Task: estimate the r2SCAN+rVV10 result for AlSiO3 in P-31m.
Answer: density 3.20 g/cm³, energy above competing phases 88 meV/atom and cohesive energy 6.40 eV/atom

Q: What does DFT (r2SCAN) give for monoclinic cesium silver telluride (CsAg3Te3) in C2/m, monoclinic?
A: The shear modulus is 6 GPa and the Young's modulus is 17 GPa.

Q: What does r2SCAN+U give for triclinic copper magnesium vanadium oxide (Cu3MgV4O14) in P1, triclinic?
A: The density is 3.63 g/cm³ and the energy above competing phases is 3 meV/atom.

Q: What does r2SCAN+rVV10 give for the (10-1) surface of Ba2GeTe2S2 in P21/m?
A: The ionization energy is 4.31 eV.

Task: estimate the DFT (r2SCAN) result for the (102) facet of uklonskovite (NaMg(SO4)F·2H2O).
Answer: surface energy 0.36 J/m2

Q: What does HSEsol give for Mg3ZnTe4 in P-43m?
A: The theoretical least direct gap is 2.74 eV, the theoretical band gap with spin-orbit coupling is 2.45 eV, the density is 4.24 g/cm³ and the energy above competing phases is 13 meV/atom.

Q: What does hybrid DFT (HSE06) give for β-HfB2O5?
A: The theoretical least direct gap is 6.42 eV and the theoretical band gap with spin-orbit coupling is 6.27 eV.

Task: estimate the r2SCANh result for ZnBeTe2 in P-4m2.
Answer: volume 25.5 Å³/atom

Q: What does DFT (r2SCAN) give for tetragonal Cu2CdGeS4 in I-42m, tetragonal?
A: The theoretical least direct gap is 0.76 eV.
In the lab, Cu2CdGeS4 (orthorhombic, Pmn21) shows a band gap of 2.05 eV.

Task: estimate the r2SCAN+rVV10 result for CuGa3P2Se2 in Fmm2.
Answer: volume 20.8 Å³/atom

Task: estimate the DFT (r2SCAN) result for rhombohedral Lu2GeTe in R-3m, rhombohedral.
Answer: energy of formation -1.26 eV/atom

Task: estimate the DFT (r2SCAN) result for tetragonal lanthanum bismuth oxide (La2BiO2) in I4/mmm, tetragonal.
Answer: net moment 0.00 μB/atom

Task: estimate the r2SCAN+rVV10 result for the (010) facet of orthorhombic sodium tin telluride (NaSn3Te4) in Cmmm, orthorhombic.
Answer: work function 4.62 eV

Task: estimate the DFT (r2SCAN) result for monoclinic Co-Pt compound Co3Pt7 in C2/m, monoclinic.
Answer: energy of formation -0.12 eV/atom

Task: estimate the hybrid DFT (HSE06) result for cubic zirconium tungsten nitride (Zr3WN6) in I2_13, cubic.
Answer: theoretical band gap 1.96 eV

Q: What does DFT (r2SCAN) give for tetragonal calcium bismuth fluoride (Ca2BiF) in P4/nmm, tetragonal?
A: The density is 4.44 g/cm³, the cohesive energy is 3.88 eV/atom and the states at Fermi level is 0.018 per eV per atom.

Task: estimate the r2SCANh result for triclinic Bi2O2(SO3) in P1, triclinic.
Answer: theoretical band gap 3.21 eV

Task: estimate the r2SCAN+U result for orthorhombic cadmium manganese tin oxide (CdMnSnO4) in Imma, orthorhombic.
Answer: shear modulus 44 GPa and Young's modulus 119 GPa

Task: estimate the DFT (r2SCAN) result for tetragonal In in I4/mmm, tetragonal.
Answer: resistivity at 300 K of a square wire 8 nm wide in r2SCAN, with any correction for spin-orbit coupling 18.0 μΩ cm, Drude lifetime of the electrons at 300 K in r2SCAN, with any correction for spin-orbit coupling 4.3 fs, phonon-limited resistivity at 77 K by Ziman's formula in r2SCAN, with any correction for spin-orbit coupling 2.43 μΩ cm, plasma energy in r2SCAN, with any correction for spin-orbit coupling 10.62 eV, rise of the phonon-limited resistivity with temperature at 300 K in r2SCAN, with any correction for spin-orbit coupling 0.337 % per K and ratio of the highest to the lowest resistivity by direction in r2SCAN, with any correction for spin-orbit coupling 1.02

Task: estimate the hybrid DFT (HSE06) result for LaLuO3 in Pnma.
Answer: volume 14.7 Å³/atom

Task: estimate the r2SCAN+U result for Ni34Zr3O40 in I4/mmm.
Answer: bulk modulus 182 GPa

Q: What does r2SCAN, of the electrons alone, at long wavelengths give for tetragonal ordered Mg0.8Cd0.2S in I-4m2, tetragonal?
A: The birefringence is 0.007 and the refractive index is 2.013.

Q: What does r2SCANh give for LuInO3 in Ibca?
A: The net moment is 0.00 μB/atom.

Q: What does r2SCAN+DMFT at 600 K give for orthorhombic copper iridium oxide (CuIrO4) in Cmmm, orthorhombic (remark: with mostly assumed scattering)?
A: The paramagnet's electronic thermal conductivity at 600 K by DMFT is 7.8 W/(m K).

Q: What does the Bethe-Salpeter equation for an X-ray absorption spectrum (on r2SCAN's bands) give for thortveitite-type In2Ge2O7 in C2/m, monoclinic (remark: at one of O's 3 sites)?
A: The cross-section at the first peak of the O K edge by the Bethe-Salpeter equation is 1.94 Mb.

Q: What does r2SCAN+rVV10 give for 24R-SiC?
A: The net moment is 0.00 μB/atom.

Task: estimate the DFT (r2SCAN) result for monoclinic mercury cadmium telluride (Hg2CdTe3) in Cc, monoclinic.
Answer: energy of formation -0.32 eV/atom

Q: What does G0W0@r2SCAN (with r2SCAN's spin-orbit coupling added) give for triclinic bismuth zirconium oxide (BiZrO4) in P-1, triclinic?
A: The theoretical least direct gap by G0W0 with spin-orbit coupling is 2.32 eV and the theoretical excess of the least direct gap over the band gap by G0W0 with spin-orbit coupling is 0.00 eV.

Q: What does DFT (r2SCAN) give for monoclinic Zr6P2O in C2/m, monoclinic?
A: The density is 6.49 g/cm³, the energy above competing phases is 24 meV/atom, the cohesive energy is 6.30 eV/atom and the states at Fermi level is 0.53 per eV per atom.

Q: What does perturbation theory (r2SCAN) give for β-As2Te3?
A: The electronic permittivity, as AMSET was given it is 49.4.

Q: What does DFT (r2SCAN) give for cubic barium zirconium oxide (Ba6ZrO8) in Fm-3m, cubic?
A: The lattice thermal conductivity along a at 300 K by the Boltzmann equation in r2SCAN is 1.80 W/(m K), the lattice thermal conductivity along b at 300 K by the Boltzmann equation in r2SCAN is 1.80 W/(m K), the lattice thermal conductivity along c at 300 K by the Boltzmann equation in r2SCAN is 1.80 W/(m K), the free path beyond which half of the heat is carried at 300 K by the Boltzmann equation in r2SCAN is 9.1 nm, the mean lattice thermal conductivity with one isotope of each element at 300 K by the Boltzmann equation in r2SCAN is 1.81 W/(m K) and the share of the heat-carrying phonons' scattering that is by four-phonon collisions at 300 K by the Boltzmann equation in r2SCAN is 13.0 %.

Task: estimate the r2SCANh result for triclinic Bi24B2O39 in P1, triclinic.
Answer: net moment 0.00 μB/atom